Compound	Space group	Case	Theory	Remark	Result
ordered Rb0.5K0.5H	R-3m, No. 166	neutral vacant rubidium site (Va_Rb), 28-atom supercell, elemental reference states	PBE+D3	doubtful: it includes the strain energy of another functional's geometry	defect formation energy 3.1 eV
Au2GeK2Se4(010)	Fddd, No. 70	14.0 Å thick layer	HSE06@PBE	-	valence band maximum below the vacuum level 5.8 eV
As2In3P(100)	Imm2, No. 44	4.3 Å thick layer	HSE06	-	CBM depth below vacuum 3.3 eV
ordered WSi0.5Ge1.5(010)	Amm2, No. 38	9.4 Å thick layer	LDA	doubtful: it includes the strain energy of another functional's geometry	specific surface energy 2.1 J/m2
Pd2GaSb	-	(100) film, about 7 Å thick (on the ordered crystal's own axes), with Pb for the outermost Sb	GGA-PBEsol	-	electronic density of states near the Fermi level (within about 0.2 eV) 0.454 states/eV per atom
Ba3O10PbS2	Cm, No. 8	-	SevenNet-l3i5 (machine-learned potential)	-	aggregate shear-wave velocity V_S 1.325 km/s; θ_D from elastic constants 169.4 K
Al3As3Bi2Ga3Sb(010)	Cm, No. 8	19.2 Å thick layer	GGA-PBE	-	specific surface energy 0.4 J/m2
AlAuSn2(11-20)	P-3m1, No. 164	4.5 Å thick layer	GGA-PBEsol	-	specific surface energy 0.7 J/m2